## Li11CuMo6O24 in P1
HSE06 results
ΔHf: -2.09 eV/atom

## ZnCoO3 in No. 15
HSE06 results
ΔHf: -1.09 eV/atom

## Li2ScO2F in No. 164
r²SCAN results
ΔHf: -3.17 eV/atom

## ScSeS in No. 62
r2SCAN+rVV10 results
ΔHf: -1.48 eV/atom